Ca2Pt5P2 [P4/mmm]; r2SCAN meta-GGA; incompressibility: 147 GPa
Al2PdSr2 [C2/c]; r2SCAN meta-GGA; incompressibility: 42 GPa
AsNiO6Sb [P-31c]; r2SCAN+U; incompressibility: 161 GPa
AgHg3O6Sb [R-3c]; r2SCAN meta-GGA; incompressibility: 51 GPa
Cu5LaPd7 [Imm2]; r2SCAN meta-GGA; incompressibility: 151 GPa
Ca2HfMnO6 [P2_1/c]; r2SCAN+U; incompressibility: 184 GPa
Ga4Ni2Y3 [C2/m]; r2SCAN meta-GGA; incompressibility: 88 GPa
MnS8Ti4 [C2/m]; r2SCAN meta-GGA; incompressibility: 55 GPa
Ag4Ca3Y [P4/mmm]; r2SCAN meta-GGA; incompressibility: 45 GPa
CaGe2O6Zn [C2/c]; r2SCAN meta-GGA; incompressibility: 82 GPa
CrSbF10 [P21/c]; r2SCAN+U+rVV10; incompressibility: 17 GPa
hexagonal BCdLiO3; r2SCAN meta-GGA; incompressibility: 97 GPa
Be22Mo [Fd-3m]; r2SCAN meta-GGA; incompressibility: 134 GPa
Ni9Ti2Zn [P4/mmm]; r2SCAN meta-GGA; incompressibility: 207 GPa
Ba3I2Si [Fddd]; r2SCAN+rVV10; incompressibility: 22 GPa
BiOsSe [P21/c]; r2SCAN meta-GGA; incompressibility: 131 GPa
Ag2In2LaMg [P-3m1]; r2SCAN meta-GGA; incompressibility: 64 GPa
Ca2Zn [I4/mmm]; r2SCAN meta-GGA; incompressibility: 27 GPa
Pd3CuZn2 [P4/mmm]; r2SCAN meta-GGA; incompressibility: 165 GPa
LaIrSn2 [Immm]; r2SCAN meta-GGA; incompressibility: 100 GPa
CuPd5 [Cmmm]; r2SCAN meta-GGA; incompressibility: 177 GPa
Au3Ca4Pt [Pmm2]; r2SCAN meta-GGA; incompressibility: 57 GPa
Ruddlesden-Popper Cd2Cl7Rb3; r2SCAN+rVV10; incompressibility: 29 GPa
Ti6NS2 [C2/m]; r2SCAN meta-GGA; incompressibility: 166 GPa